Formula	Space group	Case	Method	Result	measured
B2 osmium monosilicide	-	-	DFT-r2SCAN	calculated band gap 0.00 eV	OsSi (cubic, P213): band gap 0.34 eV
Mn3Cr2Si3O12	No. 230	-	r²SCAN+U	max. atomic moment 4.39 μB; magnetisation μ_0M 1.20 T; magnetic energy difference ΔE = E_other − E_FM (lowest-energy other order) 1 meV per magnetic atom	-
Sc4N2S3	No. 12	-	DFT-HSE06	calculated band gap 2.42 eV	-
Nb3Be3C	No. 227	-	DFT-r2SCAN	volume per atom 12.7 Å^3/atom	-
titanium arsenide (TiAs)	No. 194	(10-10) slab	r²SCAN+rVV10	work function Φ 4.43 eV	-
Ag2InBSe4	No. 82	-	DD-RSH-CAM with spin-orbit coupling	calculated band gap 1.82 eV	-
Ba3Hf2O7(001) surface	No. 139	-	the study of adsorption in HSE06+D4 (starting from r²SCAN's structures)	F* adsorption energy ΔE_ads (hybrid DFT, HSE06+D4) 0.894 eV	-
V5Si3B	No. 193	-	DFT-r2SCAN	bulk modulus K 218 GPa	-